Calculated properties

| Formula | Symmetry | Case | Functional | Remark | Result |
|---|---|---|---|---|---|
| Sc<sub>2</sub>ZrCo<sub>3</sub> | P-3m1, no. 164 | neutral Sc vacancy defect (site 1 of 3), relative to the pure elements, supercell of 36 atoms | PET-OMat-S (machine-learned potential) | - | energy of formation 2.87 eV |
| B-type Sc<sub>2</sub>O<sub>3</sub> | C2/m, no. 12 | Ti-for-Sc substitution (site 2 of 3), site fraction 1/18 | DFT-r2SCAN | - | total spin magnetic moment of the cell 1 Bohr magnetons; maximum site-projected spin moment 0.677 Bohr magnetons |
| K2AgCuF6 | I4/mmm | neutral He interstitial, 30-atom cell, from the pure elements | DFT-HSE06 | doubtful: it includes the strain energy of another functional's geometry | energy of formation 0.58 eV |
| Cd<sub>3</sub>ZnS<sub>2</sub>Se<sub>2</sub> | Cmm2, no. 35 | Sb-for-Se substitution, site fraction 1/8 | optPBE-vdW | - | total spin magnetic moment of the cell 0.986 Bohr magnetons; maximum site-projected spin moment 0.216 Bohr magnetons |